DFT results

1. (100) surface of MgO, initially bare, where 0.7 O per nm² are each replaced by 2 Cl, recoil ejection of MgCl from the surface, kick along the outward normal to the group MgCl as a whole with ligands that it shared with its neighbours, which has 4 Mg-O and 3 Cl-Mg bonds to the surface and whose Mg lies 2.45 Å below the highest atom, 1.41 nm² cell at 0 K, one trajectory after a recoil of 15.18 eV: r²SCAN molecular dynamics E_k of MgCl normal to the surface (t = 68.51 fs) 3.27 eV, E_k of MgCl normal to the surface (t = 85.85 fs) 2.09 eV, E_k of MgCl normal to the surface (t = 106.07 fs) 1.30 eV, E_k of MgCl normal to the surface (t = 135.38 fs) 0.77 eV